First-principles data

hexagonal GaN, H-Cd pair (H_{i}–Cd_{Ga}), charge 0, Cs symmetry, local vibrational mode: the highest of 4, mainly a stretch of N-H by RPBE at r2SCAN's lattice => harmonic wavenumber 3223 cm-1
zinc-blende GaP, H-Cd pair (H_{i}–Cd_{Ga}), charge 0, C3v symmetry, local vibrational mode: the highest of 4, mainly a stretch of P-H by RPBE at r2SCAN's lattice => harmonic wavenumber (64-site cell, one k-point) 2506 cm-1
silicon (001) (clean, 2x1 reconstruction), band of the antisymmetric Si-Cl stretch of Cl bonded to Si (one mode per cell) at the reacting site after the step SiH2Cl2(g) → SiHCl2* + H* (at neighbouring atoms of two dimers in one row (bare Ge and bare Ge)), cell covering 2.4 square nanometres by rev-vdW-DF2 (remark: the product may have lower forms) => harmonic wavenumber 539 cm-1
clean Al(111), band of the symmetric Hf-Cl stretch of Cl bonded to Hf (one mode per cell) at the reacting site after the step HfCl4 → HfCl3* + Cl*, cell covering 1.1 square nanometres by DFT-PBEsol (remark: such values missed their lab check in r2SCAN+rVV10; the product may have lower forms) => harmonic wavenumber 350 cm-1
4H-SiC, O-N pair (O_{i}–N_{C}), 4H polytype, charge +1, Cs symmetry, local vibrational mode: the highest of 2, an asymmetric C-O-Si stretch by PBEsol at r2SCAN's lattice => harmonic wavenumber 1236 cm-1
low quartz (SiO2), C-C pair (C_{Si}–C_{O}), charge 0, C1 symmetry, local vibrational mode: the 2nd highest of 3 by HSE06 at r2SCAN's lattice (remark: its lab check passed, but had no case like this) => harmonic wavenumber 1381 cm-1
hydroxyl-covered (0001) face of alpha-Al2O3 with 15.3 bridged OH groups/nm², band of the Si-H stretch of SiH2 bonded to Cl and O (2 modes per cell) at the reacting site after the step O-H* + SiH2Cl2 → O-SiH2Cl* + HCl, cell covering 1.4 square nanometres by r2SCAN+rVV10 (remark: such values missed their lab check in r2SCAN+rVV10; the product may have lower forms) => harmonic wavenumber (intensity-weighted mean) 2226 cm-1, anharmonic wavenumber (Morse estimate) 2146 cm-1, harmonic wavenumber with D in place of H 1601 cm-1
clean Si0.75Ge0.25(001)-2×1, band of the wag of SiH2 bonded to two Si (mixed with the twist of SiH2 bonded to two Si; one mode per cell) at the reacting site after the step Si2H6(g) → Si2H5* + H* (at the two atoms of one dimer (bare Si and bare Si)), cell covering 2.4 square nanometres by DFT-PBEsol (remark: the product may have lower forms) => harmonic wavenumber 606 cm-1
molybdenite (MoS2) (space group P6_3/mmc), vacancy-O pair (V_{S}–O_{S}), 2H polytype, at the measured lattice, charge 0, C3v symmetry, local vibrational mode: the 2nd highest of 2, 2-fold degenerate by RPBE (remark: may lie within the host's longitudinal optical band) => harmonic wavenumber 485 cm-1
(111) surface of germanium covered by hydrogen atoms, band of the antisymmetric As-H stretch of AsH2 bonded to Ge (one mode per cell) at the reacting site after the step AsH3(g) + H* → AsH2* + H2(g) (at a surface Ge atom), cell covering 1.2 square nanometres by rev-vdW-DF2 (remark: the product may have lower forms) => harmonic wavenumber 2076 cm-1
clean (-111) surface of HfO2 in the monoclinic phase, band of the skeletal bend at Mo bonded to Cl and four O (mixed with the skeletal bend at Hf bonded to seven O; one mode per cell) at the reacting site after the step MoO2Cl2 → MoO2Cl* + Cl*, cell covering 1.3 square nanometres by rev-vdW-DF2 (remark: such values missed their lab check in r2SCAN+rVV10; the product may have lower forms) => harmonic wavenumber 471 cm-1
HfSiO4 (space group I41/amd), Al on Si's site next to P on Si's site, charge 0, Cs symmetry, local vibrational mode: the only one by HSE06 at r2SCAN's lattice (remark: its lab check passed, but had no case like this; may lie within the host's longitudinal optical band) => harmonic wavenumber 1149 cm-1